[derived from displacements and Berry phases for the dielectric response (r2SCAN+U)] VMgO3 (#63): frequency of the softest polar mode = 160 1/cm